First-principles data

Formula, Space group, Case, Functional, Remark, Result, experiment
orthorhombic NiAg2GeSe4, "Pmn2_1, #31", -, optB88-vdW, -, DOS within ~0.4 eV of E_F 0.637 states/eV per atom, -
TiRu3, I4/mmm, on the lattice of TiAl3, r²SCAN, -, second-order elastic constant C13 97.23 GPa; second-order elastic constant C33 210.6 GPa; second-order elastic constant C44 84.00 GPa; Poisson's ratio ν_H in the Hill approximation 0.328, -
cubic Pb3MgSe4, "P-43m, #215", -, PBEsol, -, harmonic average of the effective mass of holes over crystal directions 0.507 m0, -
NiPdIn2, Pmm2, -0.5% biaxial strain in the (001) plane, r²SCAN, -, "DOS within ~0.4 eV of E_F 0.388 states/eV per atom; elastic strain energy 0.489 meV atom⁻¹; average in-plane normal stress (+ tensile, − compressive) -1.021 GPa", -
cristobalite-type GeO2, "P4_12_12, #92", -, rev-vdW-DF2, -, B_0 28 GPa, "GeO2 (argutite, P42/mnm): bulk modulus = 258 GPa (isothermal)"
monoclinic CuAu3Re, "C2/c, #15", under biaxial strain of -2% in the (100) plane, HSE12s, -, DOS within ~0.2 eV of E_F 0.268 states/eV per atom; spin polarization near the Fermi level 20.60 %; largest local magnetic moment (spin contribution) 2.331 μ_B, -
hexagonal SnNiAu, "P-62m, #189", under biaxial strain of -0.8% in the (11-20) plane, PET-OMAD-S (machine-learned potential), -, cell volume per atom 16 Å³/atom, -
tetragonal Bi2AgCa, "P4/nmm, #129", -, SOGGA, -, DOS within ~0.2 eV of E_F 0.475 states/eV per atom, -
orthorhombic PtRu3Zr2Si2Ge, "Amm2, #38", -, HSEsol, -, computed band gap 0.0 eV, -
monoclinic ZrBi3LiNa2S8, "C2/m, #12", -, HSE06, -, computed band gap 2.5 eV, -
rhombohedral Pt9ScMg2, "R-3m, #166", -, MACE-MPA-0 (machine-learned potential), without LO-TO splitting, highest Γ-point phonon frequency 248 1/cm, -
trigonal ZrYSbO6, "P-31c, #163", -, HSE12, -, computed band gap 6.0 eV, -